First-principles data

crystal  space group  system  theory  remark  net moment [μB/atom]  expt.
MnFeAu4Pd3  Cm  -  DFT-PBEsol  -  0.86  -
CrZrCN  No. 160  -  DFT (LDA)  not the ground state  0.54  -
Co₆Ni₃Cu(110) surface  No. 38  7.6 Å slab  HSEsol  -  1.48  -
Cs2MnCl6  Fm-3m  -  WC  -  0.33  -
Pt₂NiAg  -  thin (11-20)-oriented layer, approximately 8 Å thick, with Cu on the outermost Ag sites  DFT (r2SCAN)  -  0.43  -
SmRh₂Ge₂  No. 139  -  DFT (r2SCAN)  -  1.16  -
WCo₄Rh₄  No. 8  -  hybrid DFT (HSE06)  -  1.06  -
Zr₃RhCo₂Ga₃  -  thin (10-10)-oriented layer, film thickness ~12 Å, plane indexed on the ordered lattice, Mn replacing the outermost Co atoms  hybrid DFT (HSE06)  doubtful: the result may owe much to the strain of another method's geometry  0.22  -
Zr2TiGa2  P4/mbm  (101) surface, 8.3 Å film  hybrid DFT (HSE06)  -  0.37  -
NaMn₃O₆(010) surface  No. 12  4.2 Å slab  SOGGA  -  1.00  -
FeCoGa  No. 107  -  DFT-PBEsol  -  1.14  -
Cs₄NiO₄  No. 12  -  DFT-PBEsol  -  0.22  -
FeCo₄Pd₃  No. 6  -  DFT-PBEsol  -  1.34  -
Mn₃Si₂  No. 166  -  DFT (r2SCAN)  -  1.52  -
CoSn  -  thin (10-10)-oriented layer, approximately 10 Å thick, with Si on the outermost Sn sites  BEEF-vdW  -  0.23  -
Mn2TiS4  C2/m  (010) surface, 4.9 Å film  hybrid DFT (HSE06)  doubtful: the result may owe much to the strain of another method's geometry  1.14  -
CaCoTeO5  C2/c  (010) surface, 9.2 Å film  DFT-PBEsol  -  0.38  -
B27 FeB  -  -  DFT (LDA)  -  0.55  saturation moment per atom = 0.56 μB (extrapolated to 0 K)
monoclinic EuI₂  -  -  TM  -  2.33  -
Fe₃Pt₂Ni(100) surface  No. 12  6.4 Å slab  LDA+SOC  -  1.62  -
CrPt₅  No. 123  -  hybrid DFT (HSE06)  -  0.31  -
GdTiO3  Pnma  (001) surface, 8.0 Å film  DFT-PBEsol  -  1.47  -
Cr₄Fe₈Al₃Ga  No. 215  -  DFT-PBEsol  doubtful  0.65  -
Fe₄IrAl₅  -  thin (110)-oriented layer, approximately 8 Å thick, with In on the outermost Al sites  BEEF-vdW  -  0.79  -
SrFe2Se4  I4/m  -  hybrid DFT (HSE06)  -  0.86  -
Co₂Ni(001) surface  No. 141  10.3 Å slab  PBEsol+SOC  -  1.37  -
MgMoF₆  No. 12  atomically thin sheet, 2-layer  DFT (LDA)  -  0.25  -
VSe₂  No. 187  atomically thin sheet, 3-layer  r²SCAN+D3(BJ)  -  0.33  -
TaFe₄Al₃  No. 123  -  DFT-PBEsol  -  0.16  -
CrSb₃SeS₇  No. 160  -  mBEEF  -  0.17  -
MnFe₇(100) surface  No. 139  7.9 Å slab  HISS  -  3.00  -
Ba₂CoN₂  -  thin (001)-oriented layer, ~13 Å thick, indexed on the ordered crystal's axes  PBEsol+SOC  -  0.20  -